Calculations on Cu4 Ga5 In3 (P4/mbm) with DFT (PBEsol) yield a computed band gap of 0.0 eV.
Calculations on the (001) surface of H3P5O9 (P-1) with DFT (r2SCAN) yield a surface energy of 0.0 J/m2.
With r2SCAN+U ΔSCF, scaled to measurement, we obtain for Ca2 Cs7 H11 (C2/m) an estimated energy of Ce³⁺'s lowest 4f-5d absorption of 2.15 eV.
Calculations on Cu1 Ga1 Se2 Si1 Te2 (C2) with DD-r2SCANH with spin-orbit coupling yield an excess of the least direct gap over the band gap by DD-r2SCANH of 0.30 eV.
With r2SCAN+U, we obtain for Al4 Ca7 Nd1 O24 Ta4 (P1) a shear modulus of 106 GPa and a Young's modulus of 269 GPa.
Calculations on Pd6B (R-3) with DFT (r2SCAN) yield a net moment of 0.0 μB/atom.
With DFT (r2SCAN), we obtain for S7 Se1 W4 (P63mc) a volume of 19 Å³/atom.
With hybrid DFT (HSE06), we obtain for Ca2 P2 Se6 (R-3) a net moment of 0.0 μB/atom.
Calculations on the (100) surface of Mg16Sn8Ge8AsN31 (P1) with DFT (r2SCAN) (remark: may be polar) yield a surface energy of 1.6 J/m2.
Calculations on Mn2 N16 Th1 U7 (P4mm) with DFT (r2SCAN) yield a largest atomic moment of 2.41 μB, a magnetisation of 0.00 T, a size of the spin polarisation at Fermi level of 0.00 % and a lead of parallel spins over the best other order of -139 meV per magnetic atom.
With r2SCAN+U, we obtain for F6 Fe1 K1 Na1 Rb1 (F-43m) a shear modulus of 29 GPa and a Young's modulus of 72 GPa.
With r2SCANh, we obtain for Ba6 Cu1 O24 Sn8 Sr1 (Cm) a density of 6.92 g/cm³ and an energy above competing phases of 47 meV/atom.